Within r2SCAN meta-GGA, orthorhombic AlPd₄Sb (space group Pnma) is found to have an ωp of 3.48 eV, a square root of the mean-square Fermi velocity of 6.29 ×10⁵ m/s, a ρλ of 26.6 ×10⁻¹⁶ Ω m², a lowest plasma frequency ωp of 3.29 eV, a largest intraband plasma frequency of 3.58 eV and a resistivity × MFP along the best axis of 24.9 ×10⁻¹⁶ Ω m².

tetragonal ReSc₂Si₂ (space group P4/mbm) was studied in r2SCAN meta-GGA, where its ωp equals 3.35 eV, its square root of the mean-square Fermi velocity equals 4.33 ×10⁵ m/s, its ρλ equals 19.7 ×10⁻¹⁶ Ω m², its lowest plasma frequency ωp equals 3.33 eV, its largest intraband plasma frequency equals 3.35 eV and its resistivity × MFP along the best axis equals 19.6 ×10⁻¹⁶ Ω m².

cubic PtZr₃ (space group Pm3̄n) was studied in r2SCAN meta-GGA, where its ωp equals 3.88 eV, its square root of the mean-square Fermi velocity equals 3.07 ×10⁵ m/s and its ρλ equals 11.0 ×10⁻¹⁶ Ω m².

tetragonal Cu₃Ga₄MgY₂ (space group P4̄m2) was studied in r2SCAN meta-GGA, where its ωp equals 5.47 eV, its square root of the mean-square Fermi velocity equals 6.58 ×10⁵ m/s, its ρλ equals 11.4 ×10⁻¹⁶ Ω m², its lowest plasma frequency ωp equals 4.54 eV, its largest intraband plasma frequency equals 5.88 eV and its resistivity × MFP along the best axis equals 9.83 ×10⁻¹⁶ Ω m².

Within r2SCAN meta-GGA, ScRh2Ge (space group Cmcm) is found to have an ωp of 3.92 eV, a square root of the mean-square Fermi velocity of 4.42 ×10⁵ m/s, a ρλ of 15.5 ×10⁻¹⁶ Ω m², a lowest plasma frequency ωp of 3.48 eV, a largest intraband plasma frequency of 4.25 eV and a resistivity × MFP along the best axis of 13.6 ×10⁻¹⁶ Ω m².

hexagonal CaMg₁₅ (space group P6̄m2) was studied in r2SCAN meta-GGA, where its ωp equals 5.29 eV, its square root of the mean-square Fermi velocity equals 7.44 ×10⁵ m/s, its ρλ equals 13.9 ×10⁻¹⁶ Ω m², its lowest plasma frequency ωp equals 4.45 eV, its largest intraband plasma frequency equals 5.67 eV and its resistivity × MFP along the best axis equals 12.4 ×10⁻¹⁶ Ω m².

orthorhombic C₄Nb₆Pt (space group Cmcm) was studied in r2SCAN meta-GGA, where its ωp equals 3.24 eV, its square root of the mean-square Fermi velocity equals 3.56 ×10⁵ m/s, its ρλ equals 17.9 ×10⁻¹⁶ Ω m², its lowest plasma frequency ωp equals 2.30 eV, its largest intraband plasma frequency equals 4.37 eV and its resistivity × MFP along the best axis equals 10.1 ×10⁻¹⁶ Ω m².

Within r2SCAN meta-GGA, monoclinic CFe₂Ge₂LaSc (space group Cm) is found to have an ωp of 1.04 eV, a square root of the mean-square Fermi velocity of 1.82 ×10⁵ m/s, a ρλ of 90.2 ×10⁻¹⁶ Ω m², a lowest plasma frequency ωp of 0.99 eV, a largest intraband plasma frequency of 1.08 eV and a resistivity × MFP along the best axis of 86.1 ×10⁻¹⁶ Ω m².

La5BiS4 (space group I4/mmm) was studied in r2SCAN+rVV10, where its ωp equals 4.22 eV, its square root of the mean-square Fermi velocity equals 6.32 ×10⁵ m/s, its ρλ equals 18.3 ×10⁻¹⁶ Ω m², its lowest plasma frequency ωp equals 3.94 eV, its largest intraband plasma frequency equals 4.36 eV and its resistivity × MFP along the best axis equals 16.4 ×10⁻¹⁶ Ω m².

Within r2SCAN meta-GGA, rhombohedral BiCaO₆Rh₂ (space group R3) is found to have an ωp of 0.95 eV, a square root of the mean-square Fermi velocity of 0.90 ×10⁵ m/s, a ρλ of 56.1 ×10⁻¹⁶ Ω m², a lowest plasma frequency ωp of 0.74 eV, a largest intraband plasma frequency of 1.03 eV and a resistivity × MFP along the best axis of 46.6 ×10⁻¹⁶ Ω m².

Within r2SCAN meta-GGA, tetragonal BaCaZn (space group I4mm) is found to have an ωp of 3.25 eV, a square root of the mean-square Fermi velocity of 4.68 ×10⁵ m/s, a ρλ of 23.6 ×10⁻¹⁶ Ω m², a lowest plasma frequency ωp of 2.87 eV, a largest intraband plasma frequency of 3.42 eV and a resistivity × MFP along the best axis of 20.9 ×10⁻¹⁶ Ω m².

Within r2SCAN meta-GGA, orthorhombic Co₂RuZr₆ (space group Immm) is found to have an ωp of 2.17 eV, a square root of the mean-square Fermi velocity of 1.91 ×10⁵ m/s, a ρλ of 21.6 ×10⁻¹⁶ Ω m², a lowest plasma frequency ωp of 2.14 eV, a largest intraband plasma frequency of 2.19 eV and a resistivity × MFP along the best axis of 21.5 ×10⁻¹⁶ Ω m².